DFT (r2SCAN) run on BaAgAs (P63/mmc), (0001) surface finished: surface energy = 0.81 J m-2
DFT (r2SCAN) run on barium samarium palladium oxide (BaSm2PdO5) (P4/mbm, No. 127), (110) surface finished: surface energy = 1.49 J m-2
DFT (r2SCAN) run on orthorhombic lanthanum gallate (Pnma, No. 62), (010) surface finished: surface energy = 1.31 J m-2
r2SCAN+rVV10 run on potassium copper oxide (KCuO) (I4/mmm, No. 139), (001) surface finished: surface energy = 0.43 J m-2